Computed values

compound, symmetry, system, theory, result, expt.
GaAlP2, Pmc21, "(010) surface, 6.7 Å film", revPBE+D3(BJ), E_vac − E_CBM 3.64 eV, -
Pt3Au2Cu, C2/m, -, MACE-MPA-0 (machine-learned potential), Voigt–Reuss–Hill shear modulus 46.88 GPa; isotropic Young's modulus in the Voigt–Reuss–Hill (VRH) scheme 130.2 GPa, -
calcium fluoride, "Fm-3m, cubic", "(111) facet, 15.7 Å thick film", PET-MAD-S 1.6 (machine-learned potential), surface formation energy 0.50 J/m^2, "surface energy = 0.45 J/m² (fluorite, single crystal, (111) face, cleavage)"
NiCoRuVSi8, "Cm, monoclinic", -, PBE, density of electronic states g(E) within roughly 0.4 eV on either side of the Fermi level 0.370 states/eV per atom; formation energy referenced to the C2/m phases of Ru2CoNiSi8 and V2CoNiSi8 16.19 meV atom⁻¹, -